DFT results

rhombohedral yttrium oxide chloride, bromine at the chlorine position, 1-in-8 replacement by MACE-MPA-0 (machine-learned potential) (remark: doubtful: it includes the strain energy of another functional's geometry) -> ΔE$_{sub}$ 0.4 eV
Pd$_2$Zn$_5$, (100) slab, thickness of about 13 Å, with substitution of the outermost Zn by Li by GAM -> mean density of states in a window of roughly ±0.2 eV centred on E$_F$ 0.329 states/eV per atom
α-nickel(II) molybdate, niobium at the molybdenum position (site 1 of 2), 1-in-4 replacement by r²SCAN+rVV10 -> calculated widest band gap in the vicinity of the Fermi level 1.701 eV, calculated ε(lowest unoccupied) − ε(highest occupied) 0.000 eV; vs expt.: undoped NiMoO4 (C2/m): optical gap 2.81 eV (powder, UV-Vis diffuse reflectance)
Au8In [C2/m], (100) surface, 4.3 Å film by hybrid DFT (HSE06) (remark: doubtful: it includes the strain energy of another functional's geometry) -> surface energy per unit area 1.0 J/m^2
K2NiF4-type calcium orthosilicate, magnesium at the calcium position, 1-in-10 replacement by DFT (r2SCAN) -> a-axis length 3.551 Å, c-axis length 11.57 Å, average of the 9 shortest interatomic distances from the doping site 2.431 Å, change in cell volume per atom -1.389 %
(311) L12 TaIr$_3$ surface, 5.9 Å slab by DFT (PBEsol) -> surface energy per unit area 3.7 J/m^2
RuRh$_2$Co [P4/mmm, #123] by DFT-LDA -> mean density of states in a window of roughly ±0.2 eV centred on E$_F$ 1.257 states/eV per atom, mean Fermi velocity ⟨v$_F$⟩ 3.880 10⁵ m/s, spin polarisation in the vicinity of the Fermi level -13.30 %, maximum local spin moment 1.396 Bohr magnetons
CoAg$_2$Al$_2$ [R3m, #160] by hybrid DFT (HSE06) (remark: doubtful: it includes the strain energy of another functional's geometry) -> ΔE$_f$ 0.0 eV per atom